Simulation summary

At the DFT (r2SCAN) level, Ga5PtSc3 (P-62m, no. 189) shows a DOS within ~0.2 eV of EF of 0.228 states/eV per atom.
At the r2SCAN+D3(BJ)-ATM level, HfZrSe2Te2 (Cm) shows a DOS within ~0.2 eV of EF of 0.096 states/eV per atom.
At the hybrid DFT (HSE06) level, FeSi2 (P4/mmm) (-2% uniaxial strain along [001]) shows a DOS within ~0.2 eV of EF of 0.323 states/eV per atom, a mean Fermi velocity ⟨vF⟩ of 3.132 10⁵ m/s, a strain-induced change in total energy of 7.492 meV atom⁻¹ and an applied uniaxial stress (σ > 0 for tension) of -10.05 GPa.
According to DFT-PBEsol, GaAuLaCd (F-43m, no. 216) has a DOS within ~0.2 eV of EF of 0.394 states/eV per atom, an arithmetic mean of the Voigt and Reuss shear moduli of 21.03 GPa, a Young's modulus E in the Hill approximation of 57.91 GPa, an elastic tensor component C11 of 103.7 GPa, an elastic tensor component C12 of 65.65 GPa and an elastic tensor component C44 of 22.49 GPa.
At the SCAN level, Ga2Au3Sr (P6/mmm, no. 191) shows a DOS within ~0.2 eV of EF of 0.385 states/eV per atom.
According to r2SCAN+rVV10, D022 VAl3 (I4/mmm) (+2.25% shear strain between [100] and [001]) has a DOS within ~0.2 eV of EF of 0.215 states/eV per atom and a mean Fermi velocity ⟨vF⟩ of 2.028 10⁵ m/s.
At the r2SCAN+rVV10 level, FeZnSb (P4/nmm, no. 129) (remark: doubtful: a missing or small moment may come from starting with too little spin, or none) shows a DOS within ~0.2 eV of EF of 0.606 states/eV per atom.
At the vdW-DF-cx level, Sn2Pt2Ba (I4/mmm, no. 139) shows a DOS within ~0.2 eV of EF of 0.570 states/eV per atom.
According to DFT (r2SCAN), trigonal barium disilicide (under +5.4% shear between [0001] and [1-100]) has a DOS within ~0.2 eV of EF of 0.287 states/eV per atom, a mean Fermi velocity ⟨vF⟩ of 5.664 10⁵ m/s, an unscreened plasma energy averaged over polarisation directions of 3.440 eV, an orientationally averaged ρλ figure of merit of 28.07 10⁻¹⁶ Ω m², a strain-induced change in total energy of 11.52 meV atom⁻¹ and a shear stress of 2.614 GPa.
According to DFT-PBEsol, Ga5IrTi3 (P-62m, no. 189) has a DOS within ~0.2 eV of EF of 0.689 states/eV per atom, an arithmetic mean of the Voigt and Reuss shear moduli of 63.64 GPa, a Young's modulus E in the Hill approximation of 165.4 GPa, an elastic tensor component C11 of 198.7 GPa, an elastic tensor component C12 of 91.46 GPa and an elastic tensor component C13 of 113.3 GPa.
At the rev-vdW-DF2 level, TaHfB2 (Amm2, no. 38) shows a DOS within ~0.2 eV of EF of 0.311 states/eV per atom and a mean Fermi velocity ⟨vF⟩ of 5.701 10⁵ m/s.
At the r2SCAN+rVV10 level, Fe2CoPtNi2 (P4mm) (-2.4% biaxial strain in the (110) plane) shows a DOS within ~0.2 eV of EF of 0.819 states/eV per atom, a spin polarisation in the vicinity of the Fermi level of -64.95 %, a largest atomic spin magnetic moment of 3.053 Bohr magnetons, a strain-induced change in total energy of 7.600 meV atom⁻¹ and a half-trace of the in-plane stress tensor (compression negative) of -4.439 GPa.
At the DFT (r2SCAN) level, Ru3Zr2Si (R-3m, no. 166) shows a DOS within ~0.2 eV of EF of 0.947 states/eV per atom, an unscreened plasma energy averaged over polarisation directions of 3.916 eV, an in-plane Drude plasma frequency of 3.527 eV, an intraband plasma frequency ωp (E ∥ c) of 4.596 eV, an orientationally averaged ρλ figure of merit of 11.08 10⁻¹⁶ Ω m² and a ρ0λ within the basal plane of 13.19 10⁻¹⁶ Ω m².
According to v2-sregTM, Mn2BaSbAs (I4mm, no. 107) (remark: not the ground state) has a DOS within ~0.2 eV of EF of 0.578 states/eV per atom, a spin polarisation in the vicinity of the Fermi level of -21.29 % and a largest atomic spin magnetic moment of 2.283 Bohr magnetons.
As measured, IrMn3 (phase not stated) has an ordered moment of 2.6 μB (for Mn). According to r2SCAN+SOC, IrMn3 (Pm-3m, no. 221) (remark: doubtful: the cells may be in different spin or electronic states, so their differences needn't come from the stated change) has a DOS within ~0.2 eV of EF of 1.077 states/eV per atom, a largest atomic spin magnetic moment of 1.347 Bohr magnetons and a largest magnitude of the atomic orbital moment μL of 0.052 Bohr magnetons.
At the HSE06+D3(BJ) level, gallium(II) sulfide (P6_3/mmc, no. 194) shows a DOS within ~0.2 eV of EF of 0.234 states/eV per atom and a mean Fermi velocity ⟨vF⟩ of 10.02 10⁵ m/s.
According to WC, Au2Pd3Zr (Cmmm, no. 65) has a DOS within ~0.2 eV of EF of 0.358 states/eV per atom.
At the r2SCAN-L level, V4Ta2C3 (P3m1, no. 156) shows a DOS within ~0.2 eV of EF of 0.378 states/eV per atom.
According to MS-B86bl, NiAlP (P6_3/mmc, no. 194) (in the unit cell of MgNiP) has a DOS within ~0.2 eV of EF of 0.523 states/eV per atom and a largest atomic spin magnetic moment of 0.000 Bohr magnetons.
At the rMS-RPBEl level, RuLaC2 (Cmcm, no. 63) shows a DOS within ~0.2 eV of EF of 0.567 states/eV per atom.
According to DFT-PBEsol, Ge2Sn4SiC (Amm2, no. 38) (uniaxial strain ε = +0.8% along [100]) has a DOS within ~0.2 eV of EF of 0.222 states/eV per atom, a strain-induced change in total energy of 0.299 meV atom⁻¹ and an applied uniaxial stress (σ > 0 for tension) of 0.487 GPa.
According to r2SCAN+SOC, AlAg2Sr2 (Immm, no. 71) has a DOS within ~0.2 eV of EF of 0.508 states/eV per atom.
According to hybrid DFT (HSE06), GaCu2Zr (P6_3/mmc, no. 194) (in the unit cell of ZrCu2Sn) has a DOS within ~0.2 eV of EF of 0.388 states/eV per atom.
According to hybrid DFT (HSE06), BiZnRb (P-6m2, no. 187) has a DOS within ~0.2 eV of EF of 0.044 states/eV per atom.